First-principles data

When interstitial O next to interstitial O in cubic Y2O3 in Ia-3 (charge +1, spin 1/2, about C1 symmetry, nucleus: Y with 6 O at 2.16 to 2.32 Å, 2.3 Å from the atom with the most spin) is calculated with HSE06, the net spin within the atom's Voronoi cell is -0.004 electrons, the spin-up minus spin-down s occupation in the atom's PAW sphere is -0.001 electrons, the p-orbital spin population in the atom's PAW sphere is -0.002 electrons and the atomic d spin population ρd (PAW sphere) is -0.005 electrons.

When a nearest-neighbor Cl_O–Mg_Zr pair in monoclinic zirconia (charge -2, spin 1/2, on the O site with 3 Zr at a mean 2.09 Å, about C1 symmetry, nucleus: Zr with 6 O at 2.12 to 2.29 Å and 1 Cl at 2.48 Å, with the most spin) is calculated with PBEsol on HSE06 geometries, the net spin within the atom's Voronoi cell is 0.271 electrons.

When Be on Si's site next to Ti on Si's site in 4H-SiC in P63mc (4H polytype, charge 0, spin 1, on the hexagonal site of Si and the quasi-cubic site of Si, about Cs symmetry, nucleus: Si with 4 C at 1.86 to 1.90 Å, 1.86 Å from the atom with the most spin, mean of 2 alike) is calculated with HSE06, the net spin within the atom's Voronoi cell is -0.001 electrons, the spin-up minus spin-down s occupation in the atom's PAW sphere is -0.003 electrons, the p-orbital spin population in the atom's PAW sphere is -0.006 electrons and the atomic d spin population ρd (PAW sphere) is 0.007 electrons.

We ran DD-PBE0 on HSE06 geometries on Y_Hf in ordered Hf₀.₅Zr₀.₅O₂ in #7 (polar orthorhombic phase, Hf and Zr in alternate (001) planes, charge 0, spin 1/2, about C1 symmetry, nucleus: Y with 7 O at 2.15 to 2.43 Å, part of the defect, 4.66 Å from the atom with the most spin) (remark: a lower, rearranged state exists; the defect's images may have set the spin's place) and found that its net spin within the atom's Voronoi cell is 0.004 electrons.